First-principles data

compound, system, functional, remark, Arrhenius Ea of the reaction from the adsorbed state at 250 °C [eV], log10(k/s⁻¹) from the adsorbed state at 250 °C, lg of the reactive collision probability at the surface at 250 °C
amorphous SiO2 with 4.1 OH per nm², "reaction [C2F3O2]* + Hf(NMe2)4 → NMe2* + [C2F3O2]Hf(NMe2)3 (Hf(NMe2)4 = tetrakis(dimethylamido)hafnium) at a full inhibitor layer of CF3COOH (bound by CF3COOH + OH* → C2O2F3* + H2O; 3.4 per nm²), 1.45 nm² cell, gas at 10 Pa", transition-state theory on rev-vdW-DF2//r²SCAN+rVV10, "not checked against measurements; a higher saddle may lie on the way; from a constrained structure, not a true saddle; one patch of a glass that a learned potential made; the slab has a lower form; with estimated vibrations", 0.13, 11.9, -7.9